LaRhSi in P2₁3
functional: r2SCAN+rVV10
rigidity modulus: 20 GPa
Young's modulus: 56 GPa

CeGdAl2O6 in Pmc21
functional: DFT (PBE)
rigidity modulus: 103.5 GPa
Young's modulus: 260 GPa

Li₂TiVO₄ in I4̄m2
functional: DFT (r2SCAN)
rigidity modulus: 118 GPa
Young's modulus: 285 GPa

YRh₃Si₂ in Imma
functional: DFT (r2SCAN)
rigidity modulus: 103.2 GPa
Young's modulus: 262 GPa

perovskite-type rubidium niobate in Amm2
functional: DFT (r2SCAN)
rigidity modulus: 41 GPa
Young's modulus: 108 GPa

RbY(CO3)2 in R-3m
functional: DFT (r2SCAN)
rigidity modulus: 20 GPa
Young's modulus: 53 GPa

CsGa₁₉Ge₁₇Te₁₈ in R3m
functional: r2SCAN+rVV10
rigidity modulus: 10 GPa
Young's modulus: 24 GPa

KTa₂O₄F₃ in I4/mmm
functional: r2SCAN+rVV10
rigidity modulus: 71 GPa
Young's modulus: 167 GPa

BaMnRuSb₂ in P4/nmm
functional: DFT (r2SCAN)
rigidity modulus: 26 GPa
Young's modulus: 66 GPa

Mn₂Ni₂Ga in R3̄m
functional: DFT (r2SCAN)
rigidity modulus: 62 GPa
Young's modulus: 162 GPa

Co₂AlB in Fm3̄m
functional: DFT (r2SCAN)
rigidity modulus: 80 GPa
Young's modulus: 217 GPa

La₂Co₃Ge₅ in Ibam
functional: DFT (PBE)
rigidity modulus: 53.1 GPa
Young's modulus: 137 GPa

Nd₂Co₂SiC in Immm
functional: DFT (PBE)
rigidity modulus: 37 GPa
Young's modulus: 100 GPa

GdYZr₃N₅ in Cm
functional: DFT (r2SCAN)
rigidity modulus: 154 GPa
Young's modulus: 374 GPa

Na2SiO3 in Cmc21
functional: DFT (PBE)
rigidity modulus: 35 GPa
Young's modulus: 88 GPa

Tm₂NiSiO₆ in P2₁/c
functional: DFT (PBE)
rigidity modulus: 92 GPa
Young's modulus: 238 GPa

TiVO₄ in Pmc2₁
functional: r2SCAN+U
rigidity modulus: 59 GPa
Young's modulus: 146 GPa

Lu₂PtIn₈ in P4/mmm, no spin
functional: DFT (r2SCAN)
rigidity modulus: 27 GPa
Young's modulus: 72 GPa

Nd₃Ni₂B₂N₃ in I4/mmm
functional: DFT (PBE)
rigidity modulus: 85.8 GPa
Young's modulus: 218 GPa

TlBiPd₂O₆ in Cccm
functional: r2SCAN+rVV10
rigidity modulus: 47.3 GPa
Young's modulus: 130 GPa

ScTi₂CuB₅ in Cmcm
functional: DFT (r2SCAN)
rigidity modulus: 179 GPa
Young's modulus: 414 GPa

Nb₃W₁₇ in R3m
functional: DFT (r2SCAN)
rigidity modulus: 137 GPa
Young's modulus: 357 GPa

ordered EuI₁.₅Br₀.₅ in P2₁/m
functional: r2SCAN+rVV10
rigidity modulus: 13 GPa
Young's modulus: 34 GPa

Cs₂MnVF₆ in Fm3̄m
functional: r2SCAN+U
rigidity modulus: 36 GPa
Young's modulus: 93 GPa